First-principles data

* α-aluminum oxide in R-3c, No. 167, V_Al defect, lowest formation energy configuration for each q: DD-r2SCAN (remark: not checked against measurements) defect relaxation volume in charge state -2 at E_F = E_VBM 5.1 Å³, charge-state -2 relaxation volume, Fermi level pinned to the conduction band edge -11.0 Å³
* Si32C16O48H32 supercell representing OSG (SiCOH) with one CH2 bridge per three oxygen bridges, one NO molecule: transition-state theory on r2SCAN on r2SCAN+rVV10 geometries (remark: not checked against measurements; the glass is a bond-switching model; the search can miss sites where the gas takes an electron or reacts; uncertain by an order of magnitude or more; a real film may be far more permeable) 5-cell median of log₁₀ permeability at 25 °C in the dilute limit, with permeability in mol·m/(m²·s·Pa) -25.5, 5-cell median of log₁₀ permeability at 200 °C in the dilute limit, with permeability in mol·m/(m²·s·Pa) -21.6, 5-cell median of log₁₀ permeability at 400 °C in the dilute limit, with permeability in mol·m/(m²·s·Pa) -19.6
* wurtzite ZnO with 8.33% Ca on the cation sublattice, (0001) film, 0% biaxial strain, one Zn44Ca4O48 SQS: r²SCAN (remark: the same calculation in r2SCAN+rVV10 missed its lab check) basal-plane high-frequency permittivity ε_∞,11, 3 ∥ c 4.16, ε_∞,∥ 4.22
* gaseous La(SH)⁻, doublet, anion of: (sulfanyl)lanthanum: ωB97X-D3(BJ) q_Hirshfeld(La) -0.57 e, sum of Hirshfeld atomic charges over the SH fragment -0.42 e, Hirshfeld ρ_s(La) 0.97, Hirshfeld spin population on the sulfanyl ligand 0.03
* TaF5 adsorbed on N-terminated ε-TaN(10-11): detailed balance with unit sticking on rev-vdW-DF2 (remark: this method missed its lab check on binding energies; some starts fell apart, so it may be short-lived) common logarithm of the desorption rate coefficient k_des in s⁻¹ at 200 °C -16.6, common logarithm of the desorption rate coefficient k_des in s⁻¹ at 300 °C -10.6, common logarithm of the desorption rate coefficient k_des in s⁻¹ at 400 °C -6.4
* gas-phase EI fragmentation pathway Fe(C4H6)(CO)2 + e⁻ → [Fe(C4H6)(CO)]⁺ + CO + 2e⁻, ligand: butadiene: B2GP-PLYP-D3(BJ)//ωB97X-D3(BJ) (remark: not checked against measurements; a ground state's spin is unsure; spin-contaminated) thermochemical reaction threshold ΔE(0 K) 7.69 eV
* clean monoclinic ZrO2(-111) surface, surface O atom (bonded to 2 Zr, and to Hf of the adsorbate; 0.1 Å above the adsorbate-free surface's top heavy atom) beside intact adsorbed HfCl4, surface coverage 0.75 nm⁻²: HSE06 ΔSCF on r2SCAN+rVV10 geometries (remark: its lab check passed, but had no case like this; partly dissociated, with a bond stretched by over 18%) O 1s binding energy (referenced to the vacuum level of the adsorbate-free surface, calibrated to one measured line) 535.34 eV, oxygen 1s core-electron binding energy shift (ΔCEBE) from the same level in the substrate 0.16 eV
* an O vacancy in amorphous In-Ga-Zn oxide (In:Ga:Zn = 1:4:1), 174-atom sample no. 4, Fermi level at the conduction band minimum, against ½O2: HSE (remark: a learned potential made the glass; not checked against measurements) ΔE_f(min) + ΔE_m(long-range) for charge state +2 3.99 eV